Computed values

When TlCdRhCl6 [P312] is calculated with r²SCAN (remark: without LO-TO splitting), the highest Γ-point phonon frequency is 309 cm⁻¹.

When NbAlO₄ [P2/c, #13] is calculated with r²SCAN (remark: without LO-TO splitting), the highest Γ-point phonon frequency is 847 cm⁻¹.